Compound, Symmetry, Case, Functional, Remark, Result
ZrPd6Sb, P4/mmm, -, optB88-vdW, -, atomic volume 17 Å3/atom
La4Mg3Ga, R-3m, at 3 GPa, r2SCAN, -, lowest Γ-point phonon frequency excluding acoustic modes (imaginary reported as negative) 67.59 cm⁻¹
WIr2Ni, I4/mmm, -, PBEsol, -, Debye temperature from elastic wave velocities 406.7 K
PtAg4Sn, C2/m, -, PET-OMat-S (machine-learned potential), -, atomic volume 18 Å3/atom
BaAl2O4 (barium aluminate), P6_322, -0.75% uniaxial strain along [1-100], r2SCAN, without LO-TO splitting, top zone-centre optical mode 969 cm⁻¹
La3YS6, P3m1, -, HSE06, -, atomic volume 26 Å3/atom
Ca6Mg2CuAg3, I4mm, -, AM05, -, electronic density of states near the Fermi level (within about 0.4 eV) 0.728 states/eV per atom
In2AlGa3Sb6, P1, -, PBEsol, -, bulk modulus 48 GPa